Calculated properties

Formula & Space group & Theory & Remark & Result \\
\hline
ordered Sn$_{0.5}$Si$_{0.5}$O$_2$ & P2 & MACE-MPA-0 (machine-learned potential) & - & shear modulus (Hill average) 18.69 GPa; Young's modulus (Hill average) 45.41 GPa; Poisson's ratio (Hill average) 0.215; longitudinal speed of sound in a polycrystal 3.744 km/s; transverse speed of sound in a polycrystal 2.256 km/s; elastic Debye temperature 295.5 K \\
Mo3W3CoIr & R3 & PET-OMat-S (machine-learned potential) & - & shear modulus (Hill average) 100.3 GPa; Young's modulus (Hill average) 267.4 GPa; highest zone-centre vibration of the computed cell 280.3 cm⁻¹; energy of mixing from Mo6CoIr and W6CoIr in the Pm-3 structure -4.552 meV/atom \\
ordered Hf$_{0.5}$Zr$_{0.5}$N & P$\bar{6}$m2 & SevenNet-l3i5 (machine-learned potential) & - & shear modulus (Hill average) 134.1 GPa; Young's modulus (Hill average) 344.9 GPa; elastic constant C11 449.1 GPa; elastic constant C12 177.2 GPa; elastic constant C13 162.8 GPa; elastic constant C33 513.4 GPa \\
cubic antiperovskite Ca$_3$SiO & - & DFT (PBE) & doubtful & shear modulus (Hill average) 49.17 GPa; Young's modulus (Hill average) 115.9 GPa; elastic constant C11 122.3 GPa; elastic constant C12 28.82 GPa; elastic constant C44 50.85 GPa; Poisson's ratio (Hill average) 0.178 \\
MoW$_2$Si$_6$ & C222 & DFT (PBE) & doubtful & shear modulus (Hill average) 148.9 GPa; Young's modulus (Hill average) 363.2 GPa; Poisson's ratio (Hill average) 0.220; longitudinal speed of sound in a polycrystal 6.951 km/s; transverse speed of sound in a polycrystal 4.166 km/s; elastic Debye temperature 574.9 K \\
Ta$_2$YLaO$_8$ & P2 & MACE-MPA-0 (machine-learned potential) & - & shear modulus (Hill average) 57.47 GPa; Young's modulus (Hill average) 149.9 GPa; highest zone-centre vibration of the computed cell 762.5 cm⁻¹; energy of mixing from YTaO4 and LaTaO4 in the P2/c structure 10.05 meV/atom; Poisson's ratio (Hill average) 0.304; longitudinal speed of sound in a polycrystal 5.259 km/s \\
ordered Hf$_{0.25}$Zr$_{0.75}$O$_2$ & P1 & MACE-MPA-0+D3(BJ) (machine-learned potential) & - & shear modulus (Hill average) 99.27 GPa; Young's modulus (Hill average) 257.2 GPa; highest zone-centre vibration of the computed cell 685.7 cm⁻¹; energy of mixing from HfO2 and ZrO2 in the Pca21 structure 1.614 meV/atom; Poisson's ratio (Hill average) 0.296; longitudinal speed of sound in a polycrystal 6.996 km/s \\
CoFeCeP$_2$ & I$\bar{4}$m2 & PET-OMat-S (machine-learned potential) & - & shear modulus (Hill average) 55.57 GPa; Young's modulus (Hill average) 142.9 GPa; elastic constant C11 260.5 GPa; elastic constant C12 80.20 GPa; elastic constant C13 92.70 GPa; elastic constant C33 95.45 GPa \\